Computed values

compound & symmetry & theory & E$_f$ [eV atom⁻¹] \\
\hline
Sr$_3$Pt & Cmcm, No. 63 & r2SCAN+rVV10 & -0.51 \\